Calculated properties

Formula & Case & Functional & Remark & Result \\
\hline
the aqueous cleavage of the Sn-N bond of SnF3-NHSn(OH)3 (a cluster model of the oxidised surface of a nitride of Sn) by HF & 3 further explicit waters, etchant at 1 mol/L, a path on which the metal first binds the new group & PBE0-D3(BJ)/SMD//B3LYP-D4 & this method missed its lab check; includes the metal's uptake of water; the metal may hold too few waters; forms with a further bridge, which can be much lower, were left out & Gibbs energy of the reactant complex relative to the separated reactants (25 °C) -143.6 kJ/mol; Gibbs energy of the first transition state relative to the separated reactants (Sn-F forms and 2 H transfers, 25 °C) -83.1 kJ/mol; Gibbs energy of the intermediate relative to the separated reactants (with the bond whole and a new group other than water on the metal, 25 °C) -174.4 kJ/mol; Gibbs energy of the product complex relative to the separated reactants (25 °C) -186.0 kJ/mol \\
aqueous Al-O scission with OH⁻ as the etching species (AlF₂(H₂O)-OAl(OH)₂(H₂O) cluster for Al₂O₃) & 3 further explicit waters, etchant at 1 mol/L, hydrolysis & PBE0-D3(BJ)/SMD//B3LYP-D4 & this method missed its lab check; includes the metal's uptake of water; the metal may hold too few waters; forms with a further bridge, which can be much lower, were left out & Gibbs energy of the reactant complex relative to the separated reactants (25 °C) -50.5 kJ/mol \\
H₃O⁺-mediated Si–N hydrolysis in the SiN_x cluster model SiF₃-N(SiH₃)₂ in aqueous acid & 2 further explicit waters, etchant at 1 mol/L, associative path & LC-ωPBE-D3(BJ)/SMD//B3LYP-D4 & this method missed its lab check & Gibbs energy of the reactant complex relative to the separated reactants (25 °C) 36.2 kJ/mol; Gibbs energy of the first transition state relative to the separated reactants (Si-O forms, 25 °C) 66.1 kJ/mol; Gibbs energy of the first intermediate relative to the separated reactants (adduct, 25 °C) 61.6 kJ/mol; Gibbs energy of the second transition state relative to the separated reactants (H transfer, 25 °C) 70.6 kJ/mol; Gibbs energy of the second intermediate relative to the separated reactants (adduct, 25 °C) 35.1 kJ/mol; Gibbs energy of the third intermediate relative to the separated reactants (adduct, 25 °C) 30.0 kJ/mol \\
the aqueous oxidation of the Ge-H bond of GeH2(SiH3)-H (a cluster model of SiGe) by ClO⁻ & 3 further explicit waters, etchant at 1 mol/L, one-step oxidation & r2SCAN-D4/SMD//B3LYP-D4 & this method missed its lab check & Gibbs energy of the reactant complex relative to the separated reactants (25 °C) 30.8 kJ/mol; Gibbs energy of the transition state relative to the separated reactants (Ge-O forms, H-O forms, Ge-H breaks and O-Cl breaks, 25 °C) 77.5 kJ/mol; Gibbs energy of the product complex relative to the separated reactants (25 °C) -307.2 kJ/mol \\
the aqueous cleavage of the Si-N bond of SiF3-NHCH3 (a cluster model of SiCN) by F⁻ & 3 further explicit waters, etchant at 1 mol/L, associative path & DLPNO-CCSD(T)/CBS//B3LYP-D4 plus ωB97M-V/SMD solvation & this method missed its lab check & Gibbs energy of the reactant complex relative to the separated reactants (25 °C) 26.4 kJ/mol; Gibbs energy of the first intermediate relative to the separated reactants (adduct, 25 °C) -24.4 kJ/mol; Gibbs energy of the second intermediate relative to the separated reactants (adduct, 25 °C) 21.9 kJ/mol; Gibbs energy of the third intermediate relative to the separated reactants (adduct, 25 °C) -75.5 kJ/mol; Gibbs energy of the fourth transition state relative to the separated reactants (Si-N breaks, 25 °C) -33.9 kJ/mol; Gibbs energy of the product complex relative to the separated reactants (25 °C) -64.6 kJ/mol \\
aqueous hydrolytic cleavage of the Si–Si bond of SiH₃–SiH₃ by water, a molecular cluster model of silicon & 2 further explicit waters, in pure water, direct path with no adduct & ωB97M-V/SMD//B3LYP-D4 & this method missed its lab check & Gibbs energy of the reactant complex relative to the separated reactants (25 °C) 22.2 kJ/mol; Gibbs energy of the transition state relative to the separated reactants (Si-O forms, Si-Si breaks and H transfer, 25 °C) 145.6 kJ/mol; Gibbs energy of the product complex relative to the separated reactants (25 °C) -57.4 kJ/mol \\
aqueous cleavage of the Ge-O bond of Ge(GeH3)(OH)2-OGeH3 (a cluster model of germanium's native oxide) by water & 3 further explicit waters, in pure water, associative path & ωB97M-V/C-PCM//B3LYP-D4 & this method missed its lab check & Gibbs energy of the reactant complex relative to the separated reactants (25 °C) 18.0 kJ/mol; Gibbs energy of the first transition state relative to the separated reactants (Ge-O forms and 2 H transfers, 25 °C) 86.5 kJ/mol; Gibbs energy of the intermediate relative to the separated reactants (adduct, 25 °C) 32.3 kJ/mol; Gibbs energy of the product complex relative to the separated reactants (25 °C) 22.5 kJ/mol \\
cleavage of the Ti–O bond by H₃PO₄ in water for the Ti(OH)₃-OTi(OH)₃ cluster model of TiO₂ & 1 further explicit water, etchant at 1 mol/L, a path on which the metal first binds the new group & ωB97M-V/C-PCM//B3LYP-D4 & this method missed its lab check; includes the metal's uptake of water; the metal may hold too few waters; forms with a further bridge, which can be much lower, were left out & Gibbs energy of the reactant complex relative to the separated reactants (25 °C) -2.4 kJ/mol; Gibbs energy of the first transition state relative to the separated reactants (Ti-O forms, 25 °C) -7.8 kJ/mol; Gibbs energy of the first intermediate relative to the separated reactants (with the bond whole and a new group other than water on the metal, 25 °C) -46.1 kJ/mol; Gibbs energy of the second transition state relative to the separated reactants (H transfer, 25 °C) 11.7 kJ/mol; Gibbs energy of the second intermediate relative to the separated reactants (with the bond whole and a new group other than water on the metal, 25 °C) -12.6 kJ/mol; Gibbs energy of the third transition state relative to the separated reactants (Ti-O forms, 25 °C) 6.6 kJ/mol \\
the aqueous cleavage of the Si-O bond of Si-OH at a bridgehead of the cage Si(OSiH2O)3SiH (a cluster model of SiO2) by H3PO4 & 3 further explicit waters, etchant at 1 mol/L, associative path & r2SCAN-D4/SMD//B3LYP-D4 & this method missed its lab check & Gibbs energy of the reactant complex relative to the separated reactants (25 °C) 16.9 kJ/mol; Gibbs energy of the first transition state relative to the separated reactants (Si-O forms, 25 °C) 58.2 kJ/mol; Gibbs energy of the first intermediate relative to the separated reactants (adduct, 25 °C) 46.9 kJ/mol; Gibbs energy of the second intermediate relative to the separated reactants (adduct, 25 °C) 58.2 kJ/mol; Gibbs energy of the third transition state relative to the separated reactants (Si-O breaks, 25 °C) 62.6 kJ/mol; Gibbs energy of the product complex relative to the separated reactants (25 °C) 11.4 kJ/mol \\
wet-chemical scission of the organosilicate low-k model compound Si(OSiH₃)(OH)₂–CH₃ at its Si–C bond by OH⁻ plus N(CH₃)₄⁺ in aqueous medium & 3 further explicit waters, etchant at 1 mol/L, its parts already together, associative path & PBE0-D3(BJ)/SMD//B3LYP-D4 & this method missed its lab check & Gibbs energy of the reactant complex relative to the separated reactants (25 °C) -13.8 kJ/mol; Gibbs energy of the first transition state relative to the separated reactants (Si-O forms, 25 °C) 45.8 kJ/mol; Gibbs energy of the intermediate relative to the separated reactants (adduct, 25 °C) 29.4 kJ/mol; Gibbs energy of the second transition state relative to the separated reactants (Si-C breaks and H transfer, 25 °C) 122.5 kJ/mol; Gibbs energy of the product complex relative to the separated reactants (25 °C) -104.6 kJ/mol \\
Si–O bond cleavage in SiH(OSiH₃)₂–OSiH₃ (HSQ cluster model) by HF₂⁻ in aqueous solution & 3 further explicit waters, etchant at 1 mol/L, associative path & ωB97M-V/SMD//B3LYP-D4 & this method missed its lab check & Gibbs energy of the reactant complex relative to the separated reactants (25 °C) 39.7 kJ/mol; Gibbs energy of the first intermediate relative to the separated reactants (adduct, 25 °C) 38.1 kJ/mol; Gibbs energy of the second transition state relative to the separated reactants (2 H transfers, 25 °C) 51.6 kJ/mol; Gibbs energy of the second intermediate relative to the separated reactants (adduct, 25 °C) 37.6 kJ/mol; Gibbs energy of the third intermediate relative to the separated reactants (adduct, 25 °C) 43.0 kJ/mol; Gibbs energy of the third transition state relative to the separated reactants (Si-O breaks, 25 °C) 46.6 kJ/mol \\
aqueous cleavage of the Si-B bond of SiH2(OH)-BH3⁻ (a cluster model of boron-doped silicon) by water (helped by NH3) & 3 further explicit waters, etchant at 1 mol/L, direct path with no adduct & r2SCAN-D4/SMD//B3LYP-D4 & this method missed its lab check & Gibbs energy of the reactant complex relative to the separated reactants (25 °C) 18.0 kJ/mol; Gibbs energy of the first transition state relative to the separated reactants (2 H transfers, 25 °C) 120.3 kJ/mol; Gibbs energy of the intermediate relative to the separated reactants (with the bond whole, 25 °C) 43.5 kJ/mol; Gibbs energy of the second transition state relative to the separated reactants (Si-O forms, Si-B breaks and 2 H transfers, 25 °C) 54.1 kJ/mol; Gibbs energy of the product complex relative to the separated reactants (25 °C) -80.2 kJ/mol \\